First-principles data

| formula | space group | case | functional | remark | result |
|---|---|---|---|---|---|
| SiO2 (amorphous, 4.1 surface OH per nm²) | - | Hf atom (in C3H8HfN; bonded to N, and to 4 O of the surface) of the adsorbed product of the step O-H* + (O)2Hf(NEtMe)2* → (O)3Hf(NEtMe)* + HNEtMe (earlier: Hf(NEtMe)4 binds at O-H and loses NEtMe as HNEtMe, then the grafted group loses NEtMe as HNEtMe to another O-H), surface coverage 0.69 nm⁻² | r2SCAN ΔSCF on r2SCAN+rVV10 geometries | its lab check passed, but had no case like this; one small patch, and a learned potential made the glass; the surface is metastable, as it has a lower form; its calibration, in a metal, may not carry over; the product may have lower forms; less sure for a transition metal in a compound | Hf 4f7/2 binding energy (referenced to the vacuum level of the adsorbate-free surface, calibrated to one measured line) 22.44 eV |
| e + VCl3(NCO) → Cl + VCl2(NCO)+ + 2e (dissociative ionization, gas phase) | - | - | ωB97M-V//ωB97X-D3(BJ) | not checked against measurements | 0 K thermochemical limit for the reaction 12.09 eV |
| Cu | Fm-3m | cleavage through a sheet of interstitial B in the (111) plane, 4.52 B per nm² or 1 per 4 primitive cells of the plane, neutral cell, cut between atomic planes 2.06 Å apart | r²SCAN | not checked against measurements | change in relaxed work of separation per B atom (bulk-to-surface segregation energy, negative if embrittling) -0.24 eV; relative change in relaxed work of separation with respect to the pure crystal -5.5 %; ideal work of separation to form two relaxed surfaces 2.97 J m⁻² |
| aqueous half-reaction [Mn(NH3)(H2O)5]³⁺ + H2O + e⁻ ⇌ [Mn(NH3)(H2O)6]²⁺ | - | - | ωB97M-V/C-PCM//B3LYP-D4 with no outer waters and a literature proton hydration energy | the same calculation in ωB97M-V/SMD missed its lab check | E° vs SHE 2.58 V |